| Formula | Symmetry | Method | Result |
|---|---|---|---|
| Ni₂RuPdAl₄ | R3̄m | r2SCAN meta-GGA | Ni–Al nearest-neighbor distance 2.50 Å; Ru–Al nearest-neighbor distance 2.53 Å; Pd–Al nearest-neighbor distance 2.56 Å |
| La5PtGa2 | Pbam | r2SCAN meta-GGA | orbital-resolved DOS at EF for La 5d (eV⁻¹ per La atom) 1.09; orbital-resolved DOS at EF for La 4f (eV⁻¹ per La atom) 0.13; orbital-resolved DOS at EF for Pt 5d (eV⁻¹ per Pt atom) 0.18; orbital-resolved DOS at EF for Ga 4s (eV⁻¹ per Ga atom) 0.028; orbital-resolved DOS at EF for Ga 4p (eV⁻¹ per Ga atom) 0.75 |
| RuOF | P42/m | r2SCAN meta-GGA | formation energy relative to the convex hull 72 meV per atom; crystal binding energy relative to isolated atoms 4.73 eV/atom; theoretical density 6.53 g/cc |
| Sc₆SiSe₃S₂ | C2/m | HSE06 hybrid DFT | calculated band-gap energy 0.00 eV |